Simulation summary

Q: What does DFT-r2SCAN give for one oxygen atom introduced into the amorphous W2N structure (in one cell, at the highest saddle of the easiest endless path, with nearby atoms W 1.92, W 1.94, W 2.19, W 2.23 Å away, without zero-point energy) (remark: not checked against measurements; a cell of the glass isn't fully settled; for H in metallic glasses such barriers are mostly above the measured ones; a learned potential made the glass)?
A: The permeability activation energy EΦ per atom referenced to ³O2(g) is 0.01 eV and the diffusion energy barrier is 3.51 eV.

Task: estimate the RPBE on rescaled r2SCAN geometries result for one fluorine atom introduced into the amorphous W2N structure (in one cell, at the highest saddle of the easiest endless path, with nearby atoms W 2.06, W 2.08, W 2.26, W 2.51 Å away, without zero-point energy) (remark: not checked against measurements; a cell of the glass isn't fully settled; for H in metallic glasses such barriers are mostly above the measured ones; a learned potential made the glass).
Answer: permeation activation energy EP per atom with respect to F2 gas 0.23 eV

Task: estimate the PBEsol on rescaled r2SCAN geometries result for an extra H atom in amorphous Ta2N (mean over cells, without zero-point energy) (remark: not checked against measurements; for H in metallic glasses such barriers are mostly above the measured ones; a learned potential made the glass).
Answer: permeation activation energy EP per atom with respect to H2 gas 0.09 eV and diffusion energy barrier 0.79 eV

Q: What does DFT-r2SCAN give for one nitrogen atom introduced into the amorphous Ru50Ta50 structure (in one cell, at the highest saddle of the easiest endless path, with nearby atoms Ta 2.01, Ru 2.02, Ta 2.03, Ta 2.31 Å away, without zero-point energy) (remark: not checked against measurements; for H in metallic glasses such barriers are mostly above the measured ones; a learned potential made the glass)?
A: The permeation activation energy EP per atom with respect to N2 gas is -0.17 eV and the diffusion energy barrier is 1.86 eV.

Task: estimate the PBEsol on rescaled r2SCAN geometries result for one fluorine atom introduced into the amorphous Ta4N5 structure (in one cell, at the highest saddle of the easiest endless path, with nearby atoms Ta 2.18, Ta 2.21, N 2.29, N 2.42, N 2.43 Å away, without zero-point energy) (remark: not checked against measurements; for H in metallic glasses such barriers are mostly above the measured ones; a learned potential made the glass).
Answer: permeation activation energy EP per atom with respect to F2 gas -0.90 eV

Task: estimate the RPBE on rescaled r2SCAN geometries result for an extra H atom in amorphous Ru50Ta50 (in one cell, at the highest saddle of the easiest endless path, with nearby atoms Ta 1.79, Ta 1.81, Ta 1.82 Å away, without zero-point energy) (remark: the same calculation in r2SCAN missed its lab check on diffusion barriers; for H in metallic glasses such barriers are mostly above the measured ones; a learned potential made the glass).
Answer: permeation activation energy EP per atom with respect to H2 gas 0.34 eV and diffusion energy barrier 0.40 eV

Task: estimate the PBEsol on rescaled r2SCAN geometries result for one carbon atom introduced into the amorphous W2N structure (without zero-point correction, top of the lowest-barrier long-range migration path in one cell, tungsten neighbors at 1.92, 1.99 and 2.01 Å) (remark: not checked against measurements; for H in metallic glasses such barriers are mostly above the measured ones; a learned potential made the glass).
Answer: activation energy of permeation (per atom, from diamond) 1.87 eV

Task: estimate the RPBE on rescaled r2SCAN geometries result for one oxygen atom introduced into the amorphous Ta50C25N25 structure (without zero-point correction, top of the lowest-barrier long-range migration path in one cell, tantalum neighbors at 2.04, 2.08 and 2.09 Å) (remark: not checked against measurements; for H in metallic glasses such barriers are mostly above the measured ones; a learned potential made the glass).
Answer: permeability activation energy EΦ per atom referenced to ³O2(g) -0.92 eV and diffusion energy barrier 2.23 eV

Q: What does DFT-r2SCAN give for an extra H atom in amorphous WN (in one cell, at the highest saddle of the easiest endless path, with nearby atoms W 1.76, W 1.79, W 1.84, N 2.00 Å away, without zero-point energy) (remark: not checked against measurements; for H in metallic glasses such barriers are mostly above the measured ones; a learned potential made the glass)?
A: The permeation activation energy EP per atom with respect to H2 gas is 1.53 eV and the diffusion energy barrier is 1.91 eV.

Task: estimate the RPBE on rescaled r2SCAN geometries result for an extra C atom in amorphous WSi2 (in one cell, at the highest saddle of the easiest endless path, with nearby atoms Si 1.84, W 1.97, W 2.18, W 2.45 Å away, without zero-point energy) (remark: not checked against measurements; a cell of the glass isn't fully settled; for H in metallic glasses such barriers are mostly above the measured ones; a learned potential made the glass).
Answer: activation energy of permeation (per atom, from diamond) 2.40 eV and diffusion energy barrier 2.33 eV

Task: estimate the RPBE on rescaled r2SCAN geometries result for one nitrogen atom introduced into the amorphous Ti37Al27C36 structure (in one cell, at the highest saddle of the easiest endless path, with nearby atoms Al 1.84, Ti 2.01, Al 2.08, Ti 2.47 Å away, without zero-point energy) (remark: not checked against measurements; for H in metallic glasses such barriers are mostly above the measured ones; a learned potential made the glass).
Answer: permeation activation energy EP per atom with respect to N2 gas 0.01 eV

Q: What does PBEsol on rescaled r2SCAN geometries give for an extra O atom in amorphous TaC (in one cell, at the highest saddle of the easiest endless path, with nearby atoms Ta 1.89, Ta 2.03, C 2.30 Å away, without zero-point energy) (remark: not checked against measurements; for H in metallic glasses such barriers are mostly above the measured ones; a learned potential made the glass)?
A: The permeability activation energy EΦ per atom referenced to ³O2(g) is -0.39 eV.

Task: estimate the DFT-r2SCAN result for one fluorine atom introduced into the amorphous Ti42Si8N50 structure (in one cell, at the highest saddle of the easiest endless path, with nearby atoms Ti 2.01, Ti 2.03, Ti 2.07, N 2.30, Ti 2.49 Å away, without zero-point energy) (remark: not checked against measurements; for H in metallic glasses such barriers are mostly above the measured ones; a learned potential made the glass).
Answer: permeation activation energy EP per atom with respect to F2 gas -2.19 eV

Q: What does DFT-r2SCAN give for an extra Cl atom in amorphous Ti35Si22N43 (mean over cells, without zero-point energy) (remark: not checked against measurements; the chain of hops may not join up in DFT; for H in metallic glasses such barriers are mostly above the measured ones; a learned potential made the glass)?
A: The permeation activation energy EP per atom with respect to Cl2 gas is 2.27 eV.

Task: estimate the RPBE on rescaled r2SCAN geometries result for an extra F atom in amorphous MoN (mean over cells, without zero-point energy) (remark: not checked against measurements; for H in metallic glasses such barriers are mostly above the measured ones; a learned potential made the glass).
Answer: permeation activation energy EP per atom with respect to F2 gas -0.05 eV

Q: What does DFT-r2SCAN give for one hydrogen atom introduced into the amorphous Ir45Ta55 structure (in one cell, at the highest saddle of the easiest endless path, with nearby atoms Ir 1.68, Ta 1.88, Ta 1.91 Å away, without zero-point energy) (remark: this method missed its lab check on diffusion barriers; for H in metallic glasses such barriers are mostly above the measured ones; a learned potential made the glass)?
A: The permeation activation energy EP per atom with respect to H2 gas is 0.52 eV and the diffusion energy barrier is 1.09 eV.

Task: estimate the PBEsol on rescaled r2SCAN geometries result for an extra O atom in amorphous Ti35Si22N43 (in one cell, at the highest saddle of the easiest endless path, with nearby atoms Si 1.84, Si 1.85, Ti 2.09 Å away, without zero-point energy) (remark: not checked against measurements; for H in metallic glasses such barriers are mostly above the measured ones; a learned potential made the glass).
Answer: permeability activation energy EΦ per atom referenced to ³O2(g) -1.84 eV and diffusion energy barrier 2.22 eV

Q: What does PBEsol on rescaled r2SCAN geometries give for one oxygen atom introduced into the amorphous Ti42Si8N50 structure (in one cell, at the highest saddle of the easiest endless path, with nearby atoms Ti 2.01, Si 2.02, Ti 2.03 Å away, without zero-point energy) (remark: not checked against measurements; for H in metallic glasses such barriers are mostly above the measured ones; a learned potential made the glass)?
A: The permeability activation energy EΦ per atom referenced to ³O2(g) is -2.53 eV and the diffusion energy barrier is 1.90 eV.

Q: What does DFT-r2SCAN give for one fluorine atom introduced into the amorphous WN structure (averaged over supercells, no ZPE correction) (remark: not checked against measurements; a cell of the glass isn't fully settled; for H in metallic glasses such barriers are mostly above the measured ones; a learned potential made the glass)?
A: The permeation activation energy EP per atom with respect to F2 gas is -0.06 eV and the diffusion energy barrier is 2.76 eV.

Q: What does RPBE on rescaled r2SCAN geometries give for an extra C atom in amorphous Ti42Si8N50 (in one cell, at the highest saddle of the easiest endless path, with nearby atoms N 1.86, Ti 1.98, Ti 2.00, Ti 2.10, Ti 2.50 Å away, without zero-point energy) (remark: not checked against measurements; the glass itself settled at a saddle, which makes this unsure; for H in metallic glasses such barriers are mostly above the measured ones; a learned potential made the glass)?
A: The activation energy of permeation (per atom, from diamond) is 3.19 eV and the diffusion energy barrier is 3.20 eV.

Q: What does RPBE on rescaled r2SCAN geometries give for one hydrogen atom introduced into the amorphous TiSi structure (averaged over supercells, no ZPE correction) (remark: not checked against measurements; for H in metallic glasses such barriers are mostly above the measured ones; a learned potential made the glass)?
A: The permeation activation energy EP per atom with respect to H2 gas is 0.74 eV and the diffusion energy barrier is 1.05 eV.

Task: estimate the DFT-r2SCAN result for one hydrogen atom introduced into the amorphous Cu50Zr50 structure (in one cell, at the highest saddle of the easiest endless path, with nearby atoms Cu 1.72, Zr 2.03, Zr 2.05, Zr 2.53 Å away, without zero-point energy) (remark: this method missed its lab check on diffusion barriers; for H in metallic glasses such barriers are mostly above the measured ones; a learned potential made the glass).
Answer: permeation activation energy EP per atom with respect to H2 gas -0.22 eV and diffusion energy barrier 0.67 eV

Task: estimate the DFT-r2SCAN result for one fluorine atom introduced into the amorphous Ti35Si22N43 structure (in one cell, at the highest saddle of the easiest endless path, with nearby atoms Ti 1.99, Ti 2.00, Si 2.40 Å away, without zero-point energy) (remark: not checked against measurements; for H in metallic glasses such barriers are mostly above the measured ones; a learned potential made the glass).
Answer: permeation activation energy EP per atom with respect to F2 gas -2.05 eV and diffusion energy barrier 2.62 eV

Q: What does PBEsol on rescaled r2SCAN geometries give for one hydrogen atom introduced into the amorphous W2N structure (without zero-point correction, top of the lowest-barrier long-range migration path in one cell, tungsten neighbors at 1.77, 1.83 and 1.86 Å) (remark: not checked against measurements; for H in metallic glasses such barriers are mostly above the measured ones; a learned potential made the glass)?
A: The permeation activation energy EP per atom with respect to H2 gas is 0.72 eV.

Q: What does PBEsol on rescaled r2SCAN geometries give for one oxygen atom introduced into the amorphous TiN structure (in one cell, at the highest saddle of the easiest endless path, with nearby atoms Ti 1.90, Ti 1.95, Ti 1.97, Ti 2.13 Å away, without zero-point energy) (remark: not checked against measurements; for H in metallic glasses such barriers are mostly above the measured ones; a learned potential made the glass)?
A: The permeability activation energy EΦ per atom referenced to ³O2(g) is -1.41 eV.